r²SCAN+rVV10 run on praseodymium thorium arsenide Pr3Th5As8 in R-3m, Cl_i (remark: 4f moments left out) finished: relaxation volume of one Cl interstitial = 23.5 Å3, Δμ_tot of the cell upon incorporation of a single Cl atom = 0.00 Bohr magnetons
r²SCAN run on Pd-Al compound Pd2Al in Pnma finished: D_calc = 9.26 g/cm^3, energy above the convex hull of competing phases = -28 meV/atom, atomization energy per atom = 4.76 eV per atom, density of states at the Fermi level = 0.37 per eV per atom; vs experimental value: density = 9.339 g/cm³ (X-ray)